Simulation summary

| Crystal | Case | Theory | Remark | C_Q (e²qQ/h) of ¹⁷O [MHz] |
|---|---|---|---|---|
| a-InGaZnO4 at a low density of 5.53 g/cm³ | O atom (bonded to 3 In and 1 Zn; 2.95 Å from the defect) at interstitial H (charge +1; as a hydroxyl; nearest metals Zn at 2.5 Å, Ga at 2.7 Å, In at 2.8 Å, Zn at 2.9 Å and Zn at 3.0 Å) | HSE06 on r2SCAN geometries | such values missed their lab check; a learned potential made the glass | -2.80 |